First-principles data

| compound | system | theory | remark | vertical transition level relative to the a-HfO₂ valence band maximum, q = -1 → -2 [eV] | E_rel (q: -1 → -2, after the vertical transition) [eV] | vertical transition level relative to the a-HfO₂ valence band maximum, q = -2 → -1 [eV] | E_rel (q: -2 → -1, after the vertical transition) [eV] | mass-weighted displacement ΔQ between charge states -1 and -2 [amu^½ Å] |
|---|---|---|---|---|---|---|---|---|
| near-interface oxygen vacancy in a-HfO₂/a-Al₂O₃ | d = 1.9 Å from interface 1 into a-HfO₂, local coordination 3 × Hf | HSE | one site in one model; a metastable level; this method missed its lab check | 5.39 | 0.94 | 3.55 | 0.90 | 5.3 |